According to EAM (force field), the Fe-Pd compound Fe<sub>2</sub>Pd (P-6m2) has a lowest q = 0 optical phonon frequency ν<sub>opt</sub> (minus sign if imaginary) of 45.36 1/cm. At the PET-OMAD-S (machine-learned potential) level, In<sub>5</sub>N<sub>2</sub>P<sub>2</sub>As (I-4m2) (ε<sub>biax</sub> = -2% in the (001) plane) shows an elastic strain energy of 5.490 meV/atom and a half-trace of the in-plane stress tensor (compression negative) of -1.919 GPa.